When Co₂Ni₂Cu₃ in Imm2 (at a pressure of 16 GPa) is calculated with HSE, the magnetic moment is 0.74 μB/atom.
We ran r²SCAN on Cu₅Co₂Ni₅ in C2/m and found that its magnetic moment is 0.54 μB/atom.
We ran r²SCAN on Ba₆Ni₅O₁₅ in R32 and found that its magnetic moment is 0.08 μB/atom.
We ran GGA-PBEsol on Fe₂Pd₂Ni₅ in C2/m (ε_biax = +1.5% in the (010) plane) and found that its magnetic moment is 1.06 μB/atom.
We ran r²SCAN on VSn₂O₆ in P4₂/mnm (keeping the MoSn₂O₆ lattice) and found that its magnetic moment is 0.11 μB/atom.
When YMn₂Ga₂ in P4/nmm is calculated with r²SCAN, the magnetic moment is 1.44 μB/atom.
When WCo₂Pt in I4/mmm (at a pressure of 5 GPa) is calculated with GGA-PBEsol, the magnetic moment is 0.00 μB/atom.
We ran TASK on Sr₃Li₂Fe₂O₅Se₂ in I4/mmm and found that its magnetic moment is 0.70 μB/atom.